AgAsSe in Pnma | DFT-r2SCAN | formation energy -0.1 eV/atom
ScMgNO in P4/mmm | DFT-r2SCAN | calculated smallest direct gap 1.274 eV